PBEsol on r2SCAN+rVV10 geometries run on ferroelectric orthorhombic (Pca2_1) Hf0.5Zr0.5O2(111) sandwiched between short-circuited Pt(111) electrodes, 6 cation planes thick, ordered alloy, fcc Pt strained to fit the film, abrupt single-domain model, polarization counted from cubic fluorite, with 1/2 H added for each outermost cation at its top interface, polarized away from the top interface (remark: not checked against measurements; an electrode reconstructed in the reference capacitor; includes any change in the interface's reconstruction) finished: energy change from the stoichiometric interface, relative to H2 at 0 K, uncorrected = -0.38 eV per H added
spin-polarized r2SCAN+rVV10 on geometries relaxed without spin run on ferroelectric o-phase (Pca21) ZrO2 (001) layer between two grounded Ti-terminated TiN (111) contacts, 8 cation planes thick, rock-salt TiN strained to fit the film, abrupt single-domain model, polarization counted from cubic fluorite, with 1/2 H added for each outermost cation at its top interface, polarized toward the top interface (remark: not checked against measurements; includes any change in the interface's reconstruction) finished: energy change from the stoichiometric interface, relative to H2 at 0 K, uncorrected = -0.94 eV per H added